DFT (PBEsol) run on Y2Pd4Sn (No. 166), (10-11) facet, 7.7 Å thick film finished: work function Φ = 3.29 eV
r2SCAN meta-GGA run on SrAuSi (No. 156) finished: electronic DOS in a window of about ±0.4 eV centered on the Fermi energy = 0.511 states/eV per atom
optB88-vdW run on MoO2, (110) film, about 10 Å thick, with S for the outermost O finished: work function Φ = 5.12 eV
r2SCAN meta-GGA run on ZrTiB4 (No. 191) finished: length of lattice vector a = 3.095 Å, lattice constant c = 6.791 Å, crystal density = 5.373 g/cm^3, average nearest-neighbour interatomic distance = 2.014 Å, shortest interatomic distance = 1.787 Å
DFT (PBEsol) run on Ag2TlAsS4 (No. 23), (010) facet, 16.9 Å thick film finished: surface formation energy = 0.16 J m-2
r2SCAN meta-GGA run on SrI2 (No. 61), (010) facet, 15.2 Å thick film finished: ionisation energy = 6.78 eV
r2SCAN meta-GGA run on layered LiRhO2, (11-20) facet, 6.1 Å thick film finished: surface formation energy = 2.21 J m-2
DFT (PBEsol) run on Sr3Ag9Zn2 (No. 71) finished: B_0 = 63 GPa
DFT-LDA run on kesterite Cu2ZnSnS4, phosphorus replacing sulfur, 1 of 16 replaced (remark: doubtful: it includes the strain energy of another functional's geometry) finished: substitution energy = 1.35 eV
r2SCAN+SOC run on Fr2PtH2 (No. 139), (100) facet, 4.4 Å thick film finished: calculated band gap E_g = 1.17 eV
r2SCAN meta-GGA run on Pb6SnPTe6 (P1), far pair finished: length of lattice vector a = 10.11 Å, lattice parameter b = 10.14 Å, lattice constant c = 10.29 Å, shortest P–P distance = 7.845 Å
HSE06 hybrid DFT run on Mn3Fe (No. 194), (0001) facet, 11.7 Å thick film (remark: doubtful: it includes the strain energy of another functional's geometry) finished: surface formation energy = 2.53 J m-2
HSE06 hybrid DFT run on HgTl4S2 (No. 2), (100) facet, 3.9 Å thick film finished: ionisation energy = 4.76 eV
r2SCAN meta-GGA run on Zn3Al (No. 166), (11-20) facet, 5.6 Å thick film finished: average nearest-neighbour interatomic distance = 2.557 Å, z_max − z_min of the slab's atomic positions = 4.361 Å, shortest interatomic distance = 2.528 Å
r2SCAN meta-GGA run on V2AlC MAX phase (No. 194), manganese replacing vanadium, 1 of 16 replaced finished: length of lattice vector a = 2.882 Å, lattice constant c = 13.05 Å, mean dopant-site bond length (CN = 3) = 1.969 Å, atomic volume change ΔΩ/Ω_0 = -0.650 %
HSE06 hybrid DFT run on CuNi3V4O14 (P1) finished: max. atomic spin moment m_s = 1.719 μ_B
PET-OMAD-S (machine-learned potential) run on HfAgCuIn (No. 216) finished: polycrystalline P-wave velocity = 3.827 km/s, aggregate shear-wave velocity V_S = 1.706 km/s, Debye temperature derived from elastic moduli = 221.7 K
r2SCAN+SOC run on Hf2Nb3C2N3 (No. 12), (100) facet, 13.8 Å thick film finished: work function Φ = 4.61 eV
HSE06 hybrid DFT run on Ga5Al2As7 (No. 119) finished: calculated largest energy gap near the Fermi level = 1.731 eV, calculated energy gap between occupied and unoccupied states = 1.731 eV
r2SCAN+D3(BJ)-ATM run on AuCu2Sn3 (No. 164), neutral tin vacancy (site 1 of 3), pure-element reservoirs, 36-atom supercell finished: energy of formation = 1.73 eV
HSE06 hybrid DFT run on Sr2RuZnO6 (No. 12) finished: max. atomic spin moment m_s = 1.386 μ_B
r2SCAN+SOC run on TaNb7N4 (No. 156), neutral niobium antisite on the tantalum site, 48-atom simulation cell finished: electronic DOS in a window of about ±0.4 eV centered on the Fermi energy = 0.421 states/eV per atom
MVS run on CoPt2Ni (I4/mmm), (100) surface, 9.4 Å film finished: work function Φ = 4.97 eV
r2SCAN+rVV10 run on BaCuMnSe3 (No. 63), (110) facet, 11.4 Å thick film finished: electronic DOS in a window of about ±0.2 eV centered on the Fermi energy = 0.346 states/eV per atom, spin polarisation in the vicinity of the Fermi level = 93.98 %, max. atomic spin moment m_s = 4.336 μ_B